We ran r2SCAN+rVV10 shifted to the HSE06 gap on Cs$_{2}$YAcS$_{4}$ in P2/m, #10 and found that its optical absorption edge at 1 μm⁻¹ (direct transitions only) is 3.38 eV, its theoretical absorption threshold measured from the band-gap energy is 0.14 eV, its optical absorption edge at 10 μm⁻¹ (direct transitions only) is 3.84 eV, its α$_{dir}$(589 nm) is 0.00 per μm and its ideal solar conversion efficiency of a 0.5 micron thick PV cell without phonon-assisted absorption is 1.8 %.
When LaMn$_{2}$PN in Cmcm, #63 is calculated with DFT (r2SCAN), the formation energy per atom is -1.10 eV/atom.
When La$_{5}$AgTi$_{2}$O$_{7}$S$_{5}$ in Pnma, #62 is calculated with DFT (r2SCAN), the band gap pressure coefficient is 9.3 meV/GPa, the theoretical bandgap volume deformation potential α$_{V}$ is -0.85 eV, the theoretical logarithmic volume derivative of the minimum direct bandgap is -0.85 eV and the incompressibility K is 92.0 GPa.
When 1T-NbSe$_{2}$ is calculated with r2SCAN+rVV10, the bulk resistivity times mean free path along the axis where the product is largest is 33.7 ×10⁻¹⁶ Ω m².
We ran DFT (r2SCAN) on ZrZnGe in Pnma, #62 and found that its PDOS(E$_{F}$) of zirconium 4d orbitals per eV per atom of Zr is 0.31, its PDOS(E$_{F}$) of zinc 3d orbitals per eV per atom of Zn is 0.005, its PDOS(E$_{F}$) of germanium 4s orbitals per eV per atom of Ge is 0.003 and its PDOS(E$_{F}$) of germanium 4p orbitals per eV per atom of Ge is 0.040.
When Ag3SF in R3 is calculated with hybrid DFT (HSE06), the theoretical smallest valence-to-conduction band separation at the same k-point is 1.67 eV and the theoretical fundamental gap including spin–orbit effects is 1.43 eV.
We ran DFT (r2SCAN) on LaNiIr$_{2}$ in R$\bar{3}$m, #166 and found that its color coordinate L* is 84, its CIE 1976 a* coordinate is 1, its b* is 5 and its CIELAB chroma C* is 5.
When Nb$_{2}$Co$_{2}$InSb in I$\bar{4}$2d, #122 is calculated with DFT (r2SCAN), the m$_{e}$* in the ab plane is 1.3 mₑ and the electron effective mass m$_{e}$* along the c direction is 1.5 mₑ.
We ran r2SCAN+rVV10 shifted to the HSE06 gap on AgH$_{2}$Cl$_{4}$ in P$\bar{1}$, #2 and found that its RI at 589 nm (vibration direction 4° from a) is 0.88, its principal index of refraction at λ = 589 nm with vibration direction 4° from c is 1.73 and its refractive index at 589 nm nearly normal to the ac plane is 1.79.
We ran DFT (r2SCAN) on CsRb$_{2}$CdH$_{5}$ in I4/mcm, #140 and found that its electron DOS mass m$_{de}$ is 1.1 mₑ, its effective density of states in the conduction band at 300 K is 3.1e+19 cm⁻³, its energy separation to the next conduction band is 0.02 eV, its effective hole mass is 1.1 mₑ, its density of states effective mass of holes is 1.1 mₑ and its valence band effective density of states N$_{v}$ at 300 K is 3.1e+19 cm⁻³.
When BaPdIO$_{6}$ in C2, #5 is calculated with DFT (r2SCAN), the total magnetic moment per atom is 0.00 Bohr magnetons per atom.
We ran DFT (r2SCAN) on LaZnIn$_{3}$ in I4mm, #107 and found that its ε′(633 nm) is -3.8 and its imaginary permittivity ε″ at 633 nm is 29.
We ran DFT (r2SCAN) on PbPtNpO$_{6}$ in P$\bar{3}$1c, #163 and found that its largest local spin moment inside an integration sphere is 1.07 μ_B.
We ran DFT (r2SCAN) on Rh$_{6}$IrGa in P4/mmm, #123 and found that its Drude plasma energy ħΩ_p is 5.22 eV, its Fermi-surface rms average of v$_{F}$ is 4.22 ×10⁵ m/s, its ρ$_{0}$ × λ is 8.42 ×10⁻¹⁶ Ω m², its minimum plasma frequency is 3.80 eV, its highest plasma frequency ω$_{p}$ in any direction is 5.80 eV and its product of bulk resistivity and mean free path (ρ$_{0λ}$) along the optimal axis is 7.03 ×10⁻¹⁶ Ω m².
When LuCuS$_{2}$ in Pnma, #62 is calculated with hybrid DFT (HSE06), the theoretical smallest valence-to-conduction band separation at the same k-point is 2.78 eV and the theoretical fundamental gap including spin–orbit effects is 2.70 eV.
When LaSn$_{2}$Bi in P4/mmm, #123 is calculated with r2SCAN+rVV10, the theoretical bandgap is 0.00 eV.
When CaLaY$_{4}$ in C2/m, #12 is calculated with DFT (r2SCAN) (remark: metallic, and in good metals electrons carry most of the heat), the Pugh ratio (K/G) is 1.51, the longitudinal elastic wave velocity (v$_{l}$) is 3.83 km s⁻¹, the sound velocity v$_{T}$ (shear mode) is 2.27 km s⁻¹, the average sound speed v$_{avg}$ is 2.51 km s⁻¹, the Debye temperature is 228 K and the minimum lattice thermal conductivity κ$_{min}$ is 0.43 W m⁻¹ K⁻¹.
When AgMn(SeO$_{4}$)$_{2}$ in P$\bar{1}$, #2 is calculated with DFT (r2SCAN), the effective electron mass at 13° to the [011] direction is 6.6 mₑ, the effective mass of conduction electrons along a direction inclined 10° to the reciprocal lattice vector a* is 19 mₑ and the effective electron mass at 29° to the [11$\bar{1}$] direction is 38 mₑ.
When ordered K$_{0.5}$Na$_{2.5}$P in Immm, #71 is calculated with r2SCAN+rVV10, the average volume per atom is 28.8 Å^3/atom.
We ran hybrid DFT (HSE06) on HgCo(CO3)2 in R-3 and found that its magnitude of the largest Co magnetic moment within atomic spheres is 2.66 μ_B.
We ran DFT (r2SCAN) on CaZn4Ge3 in P4/mmm and found that its shear modulus μ is 27.6 GPa, its Young's modulus is 73.1 GPa, its Poisson's ratio σ is 0.33, its volumetric mass density is 5.79 g/cm3, its incompressibility K is 70.0 GPa and its A$_{U}$ is 0.72.
When CeAgI$_{6}$ in P$\bar{1}$, #2 is calculated with r2SCAN+rVV10, the I 5p-band center vs. E$_{F}$ (occupied states) is -1.72 eV.
When Ag$_{2}$Zn$_{5}$Ga in I4mm, #107 is calculated with DFT (r2SCAN), the ε′(633 nm) is -31 and the imaginary permittivity ε″ at 633 nm is 24.
When CdGa$_{2}$TeSe$_{3}$ in P1, #1 is calculated with r2SCAN+rVV10, the average volume per atom is 27.1 Å^3/atom.
We ran DFT (r2SCAN) on Mg$_{6}$PtIn$_{2}$ in P$\bar{6}$2m, #189 (remark: metallic, and in good metals electrons carry most of the heat) and found that its Pugh ratio (K/G) is 2.06, its longitudinal elastic wave velocity (v$_{l}$) is 4.06 km s⁻¹, its sound velocity v$_{T}$ (shear mode) is 2.20 km s⁻¹, its average sound speed v$_{avg}$ is 2.46 km s⁻¹, its Debye temperature is 265 K and its minimum lattice thermal conductivity κ$_{min}$ is 0.62 W m⁻¹ K⁻¹.
When Rb3Cr2PuSe6 in C2/m is calculated with r2SCAN+rVV10, the m$_{e}$* is 1.80 mₑ.
When CsBi$_{2}$Cl$_{7}$ in Cmmm, #65 is calculated with r2SCAN+rVV10, the average atomic basin volume of cesium from Bader analysis is 39.3 Å³, the average atomic basin volume of bismuth from Bader analysis is 19.4 Å³ and the average atomic basin volume of chlorine from Bader analysis is 31.9 Å³.
We ran DFT (r2SCAN) on MgZn$_{5}$ in Cmmm, #65 and found that its reflectance (λ = 450 nm) is 80 %, its reflectance (λ = 550 nm) is 85 %, its reflectance (λ = 633 nm) is 90 % and its reflectance (λ = 650 nm) is 90 %.
When Cu2CdIn2Se5 in Cm is calculated with r2SCAN+rVV10, the C11 is 99.1 GPa, the C12 is 36.5 GPa, the C13 is 50.2 GPa, the C22 is 97.1 GPa, the C23 is 51.9 GPa and the C33 is 82.8 GPa.
When Ca$_{2}$AgIn$_{5}$ in I4/mmm, #139 is calculated with DFT (r2SCAN), the reflectance (λ = 450 nm) is 80 %, the reflectance (λ = 550 nm) is 82 %, the reflectance (λ = 633 nm) is 82 % and the reflectance (λ = 650 nm) is 82 %.
When Y2C2Te in C2/c is calculated with DFT (r2SCAN), the shear modulus μ is 38.6 GPa, the Young's modulus is 99.3 GPa, the Poisson's ratio σ is 0.29, the volumetric mass density is 5.41 g/cm3, the incompressibility K is 77.5 GPa and the A$_{U}$ is 1.2.
We ran DFT (r2SCAN) on W$_{3}$Ir$_{5}$ in Cmmm, #65 and found that its formation energy per atom is -0.26 eV/atom.